C (space group Fd-3m), As on C's site next to interstitial C, charge +2, spin 1/2, about Cs symmetry, nucleus: C with 3 C at 1.31 to 1.40 Å, part of the defect, 1.31 Å from the atom with the most spin; HSE06 hybrid DFT; smallest-magnitude principal component of the carbon-13 HFC tensor -20.5 MHz; middle principal component of the carbon-13 HFC tensor (ordered by magnitude) -23.4 MHz; largest-magnitude principal component of the carbon-13 HFC tensor -29.2 MHz; core contribution to A$_{iso}$(¹³C) 1.61 MHz